First-principles data

GaAl₂N₃ (R3) by DFT (LDA) (remark: doubtful: it includes the strain energy of another functional's geometry) → formation energy from the elements -1.58 eV/atom
InTe (P6₃/mmc), isolated sheet, 2-layer by MACE-MPA-0+D3(BJ) (machine-learned potential) → cleaving energy 0.29 J m-2
MnCoNi6 (P4/mmm) by revPBE → N(E) within ~0.4 eV of E_F 1.145 states/eV per atom, spin polarization P close to the Fermi level -52.24 %, maximum site-projected spin moment 3.345 μ_B
WMoN₂ (P3m1) by rev-vdW-DF2 → N(E) within ~0.4 eV of E_F 0.660 states/eV per atom